a-Si0.51Al0.31Zr0.18O0.96N0.59 was studied in r2SCAN+rVV10 (remark: a learned potential made the glass), where its density equals 3.404 g/cm³, its Young's modulus equals 152 GPa, its mean coordination of the cations equals 4.47, its mean bond length equals 1.841 Å and its formation energy equals -2.38 eV/atom.

a-Ta52Mo38Ni10 (at.%) was studied in DFT-r2SCAN (remark: a learned potential made the glass), where its density equals 13.49 g/cm³, its mean coordination equals 12.7, its mean bond length equals 2.911 Å and its formation energy equals 0.135 eV/atom.

a-Ge35Te17Se48 (at.%) was studied in r2SCAN+rVV10 (remark: a learned potential made the glass), where its density equals 4.596 g/cm³, its Young's modulus equals 19.9 GPa, its mean coordination equals 2.71, its mean bond length equals 2.456 Å and its formation energy equals -0.131 eV/atom.

Within a learned potential, a-(SiO2)0.87(Ta2O5)0.13 is found to have a density of 3.326 g/cm³, a number density of 64.28 atoms/nm³ and a mean coordination of the cations of 4.257.

Within r2SCAN+rVV10, amorphous Hf60Al16Zr16Si8 oxide (remark: a learned potential made the glass) is found to have a density of 7.517 g/cm³, a Young's modulus of 147 GPa, a mean coordination of the cations of 6.02, a mean bond length of 2.055 Å and a formation energy of -3.58 eV/atom.

a-(HfO2)0.947(Nb2O5)0.053 was studied in r2SCAN+rVV10 (remark: a learned potential made the glass), where its density equals 9.154 g/cm³, its Young's modulus equals 146 GPa, its mean coordination of the cations equals 6.49, its mean bond length equals 2.101 Å and its formation energy equals -3.64 eV/atom.

a-(La2O3)0.408(SiO2)0.592 was studied in r2SCAN+rVV10 (remark: a learned potential made the glass), where its density equals 4.990 g/cm³, its Young's modulus equals 72.7 GPa, its mean coordination of the cations equals 5.93, its mean bond length equals 2.269 Å and its formation energy equals -3.49 eV/atom.

Within r2SCAN+rVV10, a-Ge7As16Se77 (at.%) (remark: a learned potential made the glass) is found to have a density of 4.283 g/cm³, a Young's modulus of 13.8 GPa, a mean coordination of 2.31, a mean bond length of 2.394 Å and a formation energy of -0.0195 eV/atom.

amorphous Al37La37Hf26 oxide was studied in r2SCAN+rVV10 (remark: a learned potential made the glass), where its density equals 6.183 g/cm³, its Young's modulus equals 109 GPa, its mean coordination of the cations equals 5.80, its mean bond length equals 2.192 Å and its formation energy equals -3.58 eV/atom.

Within DFT-r2SCAN, a-Co78Si12B10 (at.%) (remark: a learned potential made the glass) is found to have a density of 8.051 g/cm³, a mean coordination of 12.3, a mean bond length of 2.450 Å and a formation energy of -0.0189 eV/atom.

a-Fe74P18C8 (at.%) was studied in DFT-r2SCAN (remark: a learned potential made the glass), where its density equals 7.017 g/cm³, its mean coordination equals 11.8, its mean bond length equals 2.521 Å and its formation energy equals -0.0120 eV/atom.

a-SnO2–ZnO (54 mol% SnO2, 46 mol% ZnO) was studied in r2SCAN+rVV10 (remark: a learned potential made the glass), where its density equals 6.278 g/cm³, its Young's modulus equals 114 GPa, its mean coordination of the cations equals 5.26, its mean bond length equals 2.040 Å and its formation energy equals -1.68 eV/atom.